When Zr3S4Te2 [C2/m] is calculated with SevenNet-l3i5 (machine-learned potential) (remark: doubtful: it includes the strain energy of another functional's geometry), the formation energy from the elements is -1.3 eV/atom.

We ran optB88-vdW on NbV2Pb6 [C222] (remark: doubtful: it includes the strain energy of another functional's geometry) and found that its formation energy from the elements is 0.5 eV/atom.

We ran PBEsol on Pt3Au2Ga2 [R-3m] and found that its formation energy from the elements is -0.3 eV/atom.

When ZrSi5C6 [P-4m2] is calculated with r2SCAN, the formation energy from the elements is -0.2 eV/atom.

When Hf4BN3 [Pm-3m] is calculated with RPA@r²SCAN, the formation energy from the elements is -1.6 eV/atom.

We ran r²SCAN+SOC on GeBi2S2Te2 [Imm2] (remark: doubtful: it includes the strain energy of another functional's geometry) and found that its formation energy from the elements is -0.1 eV/atom.

When NiIrGe2 [P2_1/m] is calculated with TM (remark: doubtful: it includes the strain energy of another functional's geometry), the formation energy from the elements is -0.3 eV/atom.

We ran PBEsol on Sn7C [Pm] and found that its formation energy from the elements is 0.4 eV/atom.

When InZr4SnN4 [Cm] is calculated with PET-OMAD-S (machine-learned potential), the formation energy from the elements is -1.1 eV/atom.

We ran LDA on Zr3Ir2Cu [Cmmm] (remark: doubtful: it includes the strain energy of another functional's geometry) and found that its formation energy from the elements is -0.6 eV/atom.

We ran HSE06 on MnCdNi2 [I4/mmm] (remark: doubtful: it includes the strain energy of another functional's geometry) and found that its formation energy from the elements is 0.0 eV/atom.

When Mo2CrRuN4 [P-3m1] (P-3m1 order with 9% unlike pairs) is calculated with PBEsol, the formation energy from the elements is -0.3 eV/atom.

We ran r2SCAN on Ru5Ir [P4/mmm] and found that its formation energy from the elements is 0.1 eV/atom.

When Sc3Cu2Zn [P4/mmm] is calculated with PET-OMAD-S (machine-learned potential), the formation energy from the elements is -0.3 eV/atom.

When T1-phase sodium niobate is calculated with WC (remark: doubtful: it includes the strain energy of another functional's geometry), the formation energy from the elements is -2.6 eV/atom. In the lab, NaNbO3 (Pbcm) shows a formation enthalpy of -1315.9 kJ/mol (298 K).

We ran HSE06 on Sb6WO12 [R-3] and found that its formation energy from the elements is -1.5 eV/atom.